Simulation summary

HSE predicts that a Ga vacancy near the In0.5Ga0.5As(110)/Al2O3 interface (5.0 Å into the In0.5Ga0.5As from interface 1, the upper (110) face of In0.5Ga0.5As against Al2O3, at a site bonded to 4 As, Fermi level at the VBM of In0.5Ga0.5As, against α-Ga) (remark: one site in one model; a hybrid's energy for a metal is a doubtful reference; not checked against measurements) has a formation energy (charge -1) of 3.63 eV.